[PBEsol] AsNiSc2(001) (P21/m), non-spin-polarized: work function φ = 2.70 eV